Simulation summary

[DFT-r2SCAN] TiIn in P4/mmm: mass per unit volume = 7.13 g/cm^3, cohesion energy = 3.80 eV atom⁻¹
[DFT-r2SCAN] BaCrS2 in P4/nmm: mass per unit volume = 4.32 g/cm^3, energy above the convex hull of competing phases = 14 meV per atom, cohesion energy = 4.52 eV atom⁻¹, DOS at EF = 0.09 per eV per atom
[r2SCAN+rVV10] rubidium palladium selenide (RbPd₂Se₃) in P3̄m1, no. 164: mass per unit volume = 5.64 g/cm^3, energy above the convex hull of competing phases = 8 meV per atom, cohesion energy = 3.65 eV atom⁻¹
[r2SCAN+rVV10] K₃Rh(OH)₆ in R3̄c, no. 167: mass per unit volume = 3.04 g/cm^3, energy above the convex hull of competing phases = 6 meV per atom, cohesion energy = 3.81 eV atom⁻¹
[DFT-r2SCAN] hafnium technetium nickel antimonide (Hf₅Tc₂Ni₃Sb₅) in C2, no. 5: mass per unit volume = 10.50 g/cm^3, energy above the convex hull of competing phases = 12 meV per atom, cohesion energy = 5.32 eV atom⁻¹, DOS at EF = 0.62 per eV per atom
[r2SCAN+rVV10] K2Sn2O3 in I213: mass per unit volume = 4.26 g/cm^3, energy above the convex hull of competing phases = -50 meV per atom, cohesion energy = 4.11 eV atom⁻¹; vs experimental value: K2Sn2O3 (rhombohedral, R-3m): density = 3.98 g/cm³
[DFT-r2SCAN] LuHS in P6̄m2, no. 187: mass per unit volume = 8.23 g/cm^3, energy above the convex hull of competing phases = -103 meV per atom, cohesion energy = 4.91 eV atom⁻¹
[r2SCAN+U] rock-salt nickel(II) oxide: mass per unit volume = 6.78 g/cm^3, energy above the convex hull of competing phases = -153 meV per atom; vs experimental value: density = 6.8 g/cm³ (theoretical density)
[DFT-r2SCAN] intermetallic NiGa in P6/mmm, no. 191: mass per unit volume = 7.69 g/cm^3, energy above the convex hull of competing phases = -2 meV per atom, cohesion energy = 4.15 eV atom⁻¹, DOS at EF = 0.36 per eV per atom
[DFT-PBEsol] PaNi in Cmcm: mass per unit volume = 13.57 g/cm^3, DOS at EF = 1.06 per eV per atom
[optB86b-vdW] (NO2)BF4 in R3m: mass per unit volume = 2.16 g/cm^3, energy above the convex hull of competing phases = 33 meV per atom
[DFT-r2SCAN] Li2MgF4 in Cmmm: mass per unit volume = 2.68 g/cm^3, energy above the convex hull of competing phases = 77 meV per atom, cohesion energy = 4.58 eV atom⁻¹
[DFT-r2SCAN] wurtzite CdO in P63mc: mass per unit volume = 6.56 g/cm^3, cohesion energy = 3.13 eV atom⁻¹; vs experimental value: CdO (cubic, Fm-3m): density = 8150 kg/m³ (298 K); CdO (rock salt, Fm-3m): cohesive energy = 147.5 kcal/mol
[DFT-PBEsol] Sc2Ru in I4/mmm: mass per unit volume = 5.50 g/cm^3, DOS at EF = 0.24 per eV per atom
[DFT-r2SCAN] alpha-lithium amide: mass per unit volume = 1.22 g/cm^3, energy above the convex hull of competing phases = -80 meV per atom, cohesion energy = 3.32 eV atom⁻¹; vs experimental value: density = 1.178 g/cm³ (290.65 K)
[DFT-r2SCAN] MgTcB4 in Immm: mass per unit volume = 5.29 g/cm^3, cohesion energy = 5.72 eV atom⁻¹, DOS at EF = 0.24 per eV per atom
[r2SCAN+rVV10] Ba₃SbF₄ in Pbam, no. 55: mass per unit volume = 5.17 g/cm^3, energy above the convex hull of competing phases = 12 meV per atom, cohesion energy = 5.09 eV atom⁻¹
[DFT-r2SCAN] HfGeTe in P4/nmm, no. 129: mass per unit volume = 9.81 g/cm^3, energy above the convex hull of competing phases = 32 meV per atom, cohesion energy = 4.92 eV atom⁻¹, DOS at EF = 0.11 per eV per atom; vs experimental value: density = 9.88 g/cm³ (tetragonal, X-ray density)
[r2SCAN+rVV10] RaSeCl6 in R-3m: mass per unit volume = 3.99 g/cm^3, energy above the convex hull of competing phases = 39 meV per atom, cohesion energy = 2.91 eV atom⁻¹
[r2SCAN+rVV10] lutetium zinc gold selenide (LuZn₃AuSe₅) in P3m1, no. 156: mass per unit volume = 6.83 g/cm^3, energy above the convex hull of competing phases = 75 meV per atom, cohesion energy = 3.63 eV atom⁻¹
[DFT-PBE] intermetallic Sr₂Mg in I4/mmm, no. 139: mass per unit volume = 2.58 g/cm^3, energy above the convex hull of competing phases = 18 meV per atom, cohesion energy = 1.61 eV atom⁻¹, DOS at EF = 1.01 per eV per atom
[DFT-r2SCAN] ruthenium silicide (RuSi₂) in Cmce, no. 64: mass per unit volume = 6.25 g/cm^3, energy above the convex hull of competing phases = -47 meV per atom, cohesion energy = 5.78 eV atom⁻¹
[r2SCAN+D4] LiTiOF3 in P1: mass per unit volume = 3.29 g/cm^3
[DFT-r2SCAN] KNbWO6 in Cm: mass per unit volume = 5.40 g/cm^3, cohesion energy = 6.15 eV atom⁻¹